Simulation summary

## atomic Cl adsorbed on bare Ru(0001), coverage 0.99 per nm²
r2SCAN+rVV10 results
shortest adsorbate–surface Cl–Ru distance: 2.46 Å